DFT results

## gaseous Mo(O)H2, name: dihydridooxomolybdenum
ωB97M-V//ωB97X-D3(BJ) results
remark: a ground state's spin is unsure
Mo 4d share of the extra electron's orbital in the relaxed anion: 70 %
Mo 5s share of the extra electron's orbital in the relaxed anion: 26 %
root-mean-square radius of the extra electron's orbital in the relaxed anion: 1.7 Å